DFT results

Crystal & Space group & Case & Theory & Result \\
\hline
chalcopyrite CdSnP2 & - & strained +4.5% in shear between [110] and [001] & DFT (PBEsol) & wavenumber of the lowest-lying optical phonon at the Brillouin zone centre (negative if imaginary) 55.84 cm-1 \\
Co2 Cu2 Ni1 Pt1 & P4/mmm, no. 123 & under biaxial strain of +1% in the (001) plane, other dimensions fixed & EAM (force field) & wavenumber of the lowest-lying optical phonon at the Brillouin zone centre (negative if imaginary) 75.49 cm-1 \\
Cd1 S3 Zn2 & P3m1, no. 156 & P = 1.5 GPa & DFT (PBEsol) & wavenumber of the lowest-lying optical phonon at the Brillouin zone centre (negative if imaginary) 43.73 cm-1 \\
hcp Ru & P63/mmc & +3% uniaxial strain along [11-20] & DFT (r2SCAN) & wavenumber of the lowest-lying optical phonon at the Brillouin zone centre (negative if imaginary) 191.8 cm-1 \\
Cs3K2AuSb2 & R-3m & +1.2% biaxial strain in the (0001) plane & DFT (r2SCAN) & wavenumber of the lowest-lying optical phonon at the Brillouin zone centre (negative if imaginary) 32.92 cm-1; average high-frequency dielectric constant 6.237; n_avg (long-wavelength limit, mean over directions) 2.497 \\
Ag1 Cu2 Fr1 Se2 & C2/m, no. 12 & (010) biaxial strain, ε = -2% & DFT (r2SCAN) & wavenumber of the lowest-lying optical phonon at the Brillouin zone centre (negative if imaginary) 44.02 cm-1; average high-frequency dielectric constant 4.880; n_avg (long-wavelength limit, mean over directions) 2.209 \\
Ba1 Co1 Fe1 P2 & I-4m2, no. 119 & - & hybrid DFT (HSE06) & wavenumber of the lowest-lying optical phonon at the Brillouin zone centre (negative if imaginary) 100.8 cm-1 \\
Bi1 Cs1 F6 Na2 & R3, no. 146 & - & PET-MAD-S 1.6 (machine-learned potential) & wavenumber of the lowest-lying optical phonon at the Brillouin zone centre (negative if imaginary) 66.00 cm-1 \\